DFT results

Li4CdIrO6 [C2, #5] by r2SCAN meta-GGA -> mass density 5.92 g/cm³, E_compound − E_competing phases 60 meV/atom, cohesion energy 4.19 eV atom⁻¹
cubic perovskite CaCoH3 by GGA-PBE -> mass density 3.88 g/cm³, E_compound − E_competing phases 40 meV/atom, cohesion energy 3.17 eV atom⁻¹
KTlCl4 [I41/a] by r2SCAN meta-GGA -> mass density 3.47 g/cm³, E_compound − E_competing phases -27 meV/atom, cohesion energy 2.73 eV atom⁻¹
Bi2HgO2S2 [C2/m, #12] by r2SCAN+D4 -> mass density 8.18 g/cm³, E_compound − E_competing phases -3 meV/atom
Se [Pm-3m, #221] by GGA-PBE -> mass density 5.78 g/cm³, E_compound − E_competing phases 185 meV/atom, cohesion energy 2.44 eV atom⁻¹, total DOS at the Fermi energy 0.52 per eV per atom; vs measured: Se (P3121): cohesive energy = 2.35 eV per atom; Se (phase not stated): density = 4.79 g/cm³ (at STP)
MgI2 [Pa-3, #205] by r2SCAN+rVV10 -> mass density 4.81 g/cm³, E_compound − E_competing phases 149 meV/atom, cohesion energy 2.65 eV atom⁻¹; vs measured: MgI2 (P-3m1): density = 4.43 g/cm³ (observed density), cohesive energy = 2.52 eV per atom (heats of formation)
NaAuF6 [Fm-3m, #225] by r2SCAN meta-GGA -> mass density 3.82 g/cm³, E_compound − E_competing phases 27 meV/atom, cohesion energy 2.82 eV atom⁻¹
VW2CP [Cmcm, #63] by r2SCAN meta-GGA -> mass density 12.45 g/cm³, E_compound − E_competing phases 140 meV/atom, cohesion energy 6.62 eV atom⁻¹, total DOS at the Fermi energy 0.67 per eV per atom
LiCr2O4 [C2/m, #12] by PBE+U -> mass density 4.00 g/cm³, total DOS at the Fermi energy 0.60 per eV per atom
PbZr2O6 [P2_1/c, #14] by r2SCAN meta-GGA -> mass density 7.08 g/cm³, cohesion energy 6.24 eV atom⁻¹
PbMgO3 [R-3] by r2SCAN meta-GGA -> mass density 7.61 g/cm³, E_compound − E_competing phases 20 meV/atom, cohesion energy 4.38 eV atom⁻¹
Mn2CrSi [Fm-3m] by GGA-PBE -> mass density 7.21 g/cm³, E_compound − E_competing phases 9 meV/atom, cohesion energy 4.43 eV atom⁻¹, total DOS at the Fermi energy 0.86 per eV per atom
CuCl2 [Pbca, #61] by r2SCAN meta-GGA -> mass density 3.34 g/cm³, E_compound − E_competing phases 32 meV/atom, cohesion energy 2.89 eV atom⁻¹; vs measured: CuCl2 (C2/m): density = 3.386 g/cm³, cohesive energy = 2.85 eV per atom (heats of formation)
NaLuO2 [R-3m, #166] by r2SCAN meta-GGA -> mass density 7.31 g/cm³, E_compound − E_competing phases -141 meV/atom, cohesion energy 5.83 eV atom⁻¹
K3Ni4Cr2F18 [C2, #5] by r2SCAN+U+rVV10 -> mass density 3.35 g/cm³, E_compound − E_competing phases 65 meV/atom
PbF3 [P4_2/mcm, #132] by r2SCAN meta-GGA -> mass density 6.91 g/cm³, cohesion energy 3.66 eV atom⁻¹
CaY2S4 [Imma, #74] by r2SCAN meta-GGA -> mass density 3.25 g/cm³, cohesion energy 5.56 eV atom⁻¹; vs measured: CaY2S4 (Yb3S4 type, Pnma): density = 3.48 g/cm³ (low-temperature modification, X-ray)
BaMn2O(PO4)2 [C2] by r2SCAN+U -> mass density 4.03 g/cm³
Cs2Co2O5 [C2/m] by r2SCAN+U -> mass density 4.43 g/cm³
LiScPtSn [F-43m, #216] by r2SCAN meta-GGA -> mass density 8.92 g/cm³, E_compound − E_competing phases -82 meV/atom, cohesion energy 4.64 eV atom⁻¹
LiMnAlSb2 [P-4m2, #115] by r2SCAN meta-GGA -> mass density 4.24 g/cm³, cohesion energy 3.04 eV atom⁻¹
Pb2HfGeO6 [Fm-3m, #225] by r2SCAN meta-GGA -> mass density 10.08 g/cm³, cohesion energy 5.45 eV atom⁻¹
Sb2S3 [Cm, #8] by r2SCAN meta-GGA -> mass density 4.06 g/cm³, E_compound − E_competing phases 24 meV/atom, cohesion energy 3.07 eV atom⁻¹; vs measured: Sb2S3 (Pnma): cohesive energy = 3.12 eV per atom (heats of formation); Sb2S3 (stibnite, Pnma): density = 4.63 g/cm³ (calculated from X-ray cell)
MnCoIrSi [P21/m] by r2SCAN meta-GGA -> mass density 11.21 g/cm³, E_compound − E_competing phases 39 meV/atom, cohesion energy 5.46 eV atom⁻¹, total DOS at the Fermi energy 0.26 per eV per atom
GeMo2Si3N8 [P3m1, #156] by r2SCAN meta-GGA -> mass density 5.12 g/cm³, E_compound − E_competing phases -2 meV/atom, cohesion energy 5.72 eV atom⁻¹
Na2GdCl5 [Pnma, #62] by r2SCAN+rVV10 -> mass density 3.43 g/cm³, E_compound − E_competing phases 8 meV/atom, cohesion energy 4.05 eV atom⁻¹
LaAuCd [P-62m, #189] by r2SCAN meta-GGA -> mass density 9.84 g/cm³, E_compound − E_competing phases -44 meV/atom, cohesion energy 3.54 eV atom⁻¹, total DOS at the Fermi energy 0.82 per eV per atom
RbMgI3 [Pm-3m, #221] by r2SCAN meta-GGA -> mass density 4.10 g/cm³, E_compound − E_competing phases 65 meV/atom, cohesion energy 2.61 eV atom⁻¹
fluoroperovskite CsCaF3 by r2SCAN+rVV10 -> mass density 4.23 g/cm³, E_compound − E_competing phases -12 meV/atom, cohesion energy 4.91 eV atom⁻¹
IrIn [P6_3/mmc, #194] by GGA-PBE -> mass density 12.23 g/cm³, E_compound − E_competing phases 209 meV/atom, cohesion energy 4.73 eV atom⁻¹, total DOS at the Fermi energy 0.80 per eV per atom
(H3O)MgF3·6H2O [R3, #146] by r2SCAN+D3 -> mass density 1.61 g/cm³, E_compound − E_competing phases 20 meV/atom
Li4UZrN4 [P2/m, #10] by r2SCAN meta-GGA -> mass density 6.30 g/cm³, E_compound − E_competing phases 24 meV/atom, cohesion energy 4.86 eV atom⁻¹, total DOS at the Fermi energy 0.21 per eV per atom